{"compound": "CaSO4", "space_group": "P213, No. 198", "measured": "CaSO4 (anhydrite, Cmcm): electronic permittivity 2.5 (polycrystal, optical frequencies)", "method": "r2SCAN meta-GGA", "r2SCAN electronic dielectric constant": 2.21}
{"compound": "PbAu2O5", "space_group": "Cmcm, No. 63", "method": "r2SCAN+rVV10", "theoretical density [g/cm^3]": 10.29, "ΔE vs. competing phases [meV atom⁻¹]": 168, "E_coh [eV per atom]": 3.51, "density of states at the Fermi energy [per eV per atom]": 0.20}
{"compound": "GaCr2VN2", "space_group": "Cmcm, No. 63", "method": "r2SCAN meta-GGA", "E_f [eV per atom]": -0.73}
{"compound": "SrSc2TiS6", "space_group": "Cmcm, No. 63", "method": "r2SCAN meta-GGA", "cell volume per atom [A^3/atom]": 24.2}
{"compound": "CaHf5Pd", "space_group": "P21/m, No. 11", "method": "r2SCAN meta-GGA", "E_f [eV per atom]": -0.18}
{"compound": "LiSmO2", "space_group": "Pnma, No. 62", "method": "r2SCANh", "remark": "4f levels left out", "calculated band gap [eV]": 5.79}
{"compound": "Cu3FeRh4O9", "space_group": "P-6m2, No. 187", "method": "r2SCAN+U", "shear modulus of elasticity [GPa]": 50, "Young's modulus E [GPa]": 138}
{"compound": "Ta4NiH5", "space_group": "Pbcm", "method": "r2SCAN meta-GGA", "cell volume per atom [A^3/atom]": 9.4}
{"compound": "CuAl2SiTe6", "space_group": "P2/m, No. 10", "method": "r2SCAN+rVV10", "E_f [eV per atom]": -0.30}
{"compound": "(11-2) Al2GeO5 surface", "space_group": "C2/c, No. 15", "method": "r2SCAN meta-GGA", "surface energy per unit area [J/m^2]": 1.58}
{"compound": "Si2O3S", "space_group": "Cmcm, No. 63", "method": "r2SCAN+rVV10", "net spin moment [Bohr magnetons per atom]": 0.00}
{"compound": "Fe10V9O30", "space_group": "P1", "method": "r2SCAN+U", "calculated direct gap E_g^dir [eV]": 0.54}
{"compound": "K2CoO3", "space_group": "Cmce, No. 64", "method": "HSE06 hybrid DFT", "calculated band gap [eV]": 3.15}
{"compound": "Li2FeO3", "space_group": "C2/c, No. 15", "system": "double counting: following, bands: pbesol, kelvin: 600", "method": "PBEsol+DMFT at 600 K", "magnetic-ion contribution to the states at the poorer edge of the DMFT gap (0 if there is no gap or a wide band sets it) [%]": 0.00}
{"compound": "Cu3SF", "space_group": "P-62c, No. 190", "method": "r2SCAN+rVV10", "E_f [eV per atom]": -0.60}
{"compound": "Ni3GaP3", "space_group": "Imm2, No. 44", "method": "r2SCAN+rVV10", "net spin moment [Bohr magnetons per atom]": 0.00}